{"compound": "SmAuSn", "space_group": "P6_3mc", "method": "GGA-PBEsol", "unit-cell parameter a [Å]": 4.733, "c-axis length [Å]": 7.420, "theoretical density [g cm⁻³]": 10.75, "average nearest-neighbor distance ⟨d_NN⟩ [Å]": 2.898}
{"compound": "FeNi3B4", "space_group": "Pm", "system": "+3.6% shear strain between [010] and [001]", "method": "GGA-PBE", "net magnetic moment μ [μB per atom]": 0.1}
{"compound": "Cr2SeTe", "space_group": "P-3m1", "method": "PW91", "E_form [eV atom⁻¹]": -0.3}
{"compound": "SnGeSi2O8", "space_group": "Cmmm", "method": "rigid-ion Morse (force field)", "relative energy E_rel (reference: Immm ordering) [meV atom⁻¹]": -6.799}
{"compound": "PF5", "space_group": "P6_3/mmc", "method": "PET-MAD-S 1.6+D3(BJ) (machine-learned potential)", "atomic volume [Å³/atom]": 13}
{"compound": "SnGeSi2Te8", "space_group": "P3", "method": "GGA-PBE", "DOS near E_F (about ±0.4 eV) [states/eV per atom]": 0.773}
{"compound": "Ag2PbGeSe4", "space_group": "Ama2", "method": "r²SCAN", "average electron effective mass [mₑ]": 0.37}
{"compound": "Hf2TaNbN4", "space_group": "P3m1", "system": "P3m1 order with 20% unlike pairs", "method": "r²SCAN", "unit-cell parameter a [Å]": 3.046, "c-axis length [Å]": 11.01, "theoretical density [g cm⁻³]": 12.90, "average nearest-neighbor distance ⟨d_NN⟩ [Å]": 2.213}
{"compound": "Si5C4Ge", "space_group": "R3m", "system": "external pressure of 8 GPa", "method": "GFN1-xTB (tight binding)", "DOS near E_F (about ±0.2 eV) [states/eV per atom]": 0.174}
{"compound": "Pb2SnTiO6", "space_group": "P4/mmm", "method": "GGA-PBEsol", "elastic tensor component C13 [GPa]": 112.6, "elastic tensor component C33 [GPa]": 293.1, "elastic tensor component C44 [GPa]": 87.91}
{"compound": "GaBAsSb", "space_group": "Pmm2", "method": "PET-MAD-S 1.6 (machine-learned potential)", "remark": "without LO-TO splitting", "highest optical phonon frequency at Γ [cm-1]": 573}
{"compound": "MgSiAs2", "space_group": "R-3m", "system": "(0001) biaxial strain, ε = +1%", "method": "GGA-PBE", "remark": "without LO-TO splitting", "highest optical phonon frequency at Γ [cm-1]": 261}
{"compound": "Sr2Zn3As2O2", "space_group": "I4/mmm", "method": "GGA-PBEsol", "lowest zone-center optical phonon frequency (negative if imaginary) [cm-1]": 55.04}
{"compound": "HfCo2", "space_group": "Fd-3m", "method": "optB88-vdW", "calculated band-gap energy [eV]": 0.0}
{"compound": "Ti4Ni3P8", "space_group": "P-4m2", "method": "r²SCAN", "calculated band-gap energy [eV]": 0.0}
{"compound": "ZrVMo2", "space_group": "P2/m", "method": "PET-OMat-S (machine-learned potential)", "E_form [eV atom⁻¹]": 0.1}